Simulation summary

Within HSE06, the (1 1 0) surface of Pt5PdCu4 intermetallic in P4/mmm, #123 (7.7 Å thick) (remark: doubtful) is found to have a density of states within about 0.2 eV of the Fermi level of 0.447 states/eV per atom.